Compound	Space group	System	Theory	Remark	Result
Ir-Pt compound Ir$_{3}$Pt	I4/mmm, no. 139	(100)-oriented surface, d$_{slab}$ = 3.8 Å	vdW-DF2	-	density of states within about 0.2 eV of the Fermi level 1.880 states/eV per atom
MnP-type VS	-	-	DFT-LDA	-	density of states within about 0.2 eV of the Fermi level 0.952 states/eV per atom
CaZnSi (calcium zinc silicide)	P6$_{3}$/mmc, no. 194	(11$\bar{2}$0)-oriented surface, d$_{slab}$ = 6.3 Å	DFT (r2SCAN)	-	density of states within about 0.2 eV of the Fermi level 0.422 states/eV per atom
FePt4Zn	P4/mmm	-	HSE03	-	density of states within about 0.2 eV of the Fermi level 0.406 states/eV per atom; spin polarisation near the Fermi level -28.54 %; largest spin moment on one atom 3.575 μB
Pu-Rh compound PuRh$_{3}$	Pm$\bar{3}$m, no. 221	(111)-oriented surface, d$_{slab}$ = 11.4 Å	SCAN+rVV10	-	density of states within about 0.2 eV of the Fermi level 4.509 states/eV per atom
Mg-Ag-In compound Mg$_{5}$AgIn$_{4}$	P4/mmm, no. 123	-	DFT-LDA	-	density of states within about 0.2 eV of the Fermi level 0.382 states/eV per atom
TiWN$_{2}$ (titanium tungsten nitride)	P3m1, no. 156	(11$\bar{2}$0)-oriented surface, d$_{slab}$ = 7.6 Å	r2SCAN+D3(BJ)	-	density of states within about 0.2 eV of the Fermi level 0.420 states/eV per atom
Hf-Pd-Zn compound HfPd$_{4}$Zn$_{5}$	P4/mmm, no. 123	(110)-oriented surface, d$_{slab}$ = 6.5 Å	DFT (r2SCAN)	doubtful	density of states within about 0.2 eV of the Fermi level 0.383 states/eV per atom
Pt-Cu-In compound Pt$_{2}$CuIn	I4/mmm, no. 139	(100)-oriented surface, d$_{slab}$ = 8.1 Å	HSE12s	-	density of states within about 0.2 eV of the Fermi level 0.302 states/eV per atom
Ti$_{3}$AlO (titanium aluminum oxide)	Cmcm, no. 63	(110)-oriented surface, d$_{slab}$ = 8.7 Å	hybrid DFT (HSE06)	-	density of states within about 0.2 eV of the Fermi level 0.568 states/eV per atom
Cu-Pd-Au-Sn compound CuPd$_{6}$AuSn$_{4}$	P$\bar{3}$m1, no. 164	(10$\bar{1}$0)-oriented surface, d$_{slab}$ = 11.7 Å	DFT (PBEsol)	-	density of states within about 0.2 eV of the Fermi level 0.432 states/eV per atom
Y-Ir-In compound Y$_{5}$Ir$_{4}$In	P4/mmm, no. 123	(110)-oriented surface, d$_{slab}$ = 7.1 Å	DFT (PBEsol)	doubtful	density of states within about 0.2 eV of the Fermi level 0.541 states/eV per atom
Sr-Ca-Au compound SrCa$_{4}$Au$_{2}$	-	thin (001)-oriented layer, ~8 Å thick, indexed on the ordered crystal's axes, outermost Ca replaced by Ba	DFT (PBEsol)	-	density of states within about 0.2 eV of the Fermi level 0.848 states/eV per atom
Mo-Fe compound MoFe$_{4}$	I4/m, no. 87	(110)-oriented surface, d$_{slab}$ = 18.0 Å	MS-B86bl	doubtful	density of states within about 0.2 eV of the Fermi level 0.683 states/eV per atom; spin polarisation near the Fermi level -1.93 %; largest spin moment on one atom 2.757 μB
ZrTiGe	P-62m	-	mBEEF	-	density of states within about 0.2 eV of the Fermi level 0.619 states/eV per atom
Ca-Au-Bi compound CaAuBi$_{2}$	P4/nmm, no. 129	(100)-oriented surface, d$_{slab}$ = 11.7 Å	DFT (r2SCAN)	-	density of states within about 0.2 eV of the Fermi level 0.440 states/eV per atom